{"compound": "ScNbCN", "space_group": "P-3m1", "system": "4/4 superlattice", "method": "PET-OMat-S (machine-learned potential)", "Voigt–Reuss–Hill shear modulus [GPa]": 145.4, "Young's modulus (Voigt–Reuss–Hill average) [GPa]": 359.7, "polycrystalline Poisson's ratio ν (Hill average)": 0.237, "longitudinal sound speed in the polycrystalline material [km s⁻¹]": 8.432, "transverse wave speed cT in a polycrystalline solid [km s⁻¹]": 4.951, "Debye characteristic temperature from elastic data [K]": 724.6}
{"compound": "KCuC2", "space_group": "P4/mmm", "method": "GGA-PBEsol", "directionally averaged hole effective mass (harmonic mean) [m0]": 1.017, "highest Γ-point phonon frequency of the simulation cell [1/cm]": 1960}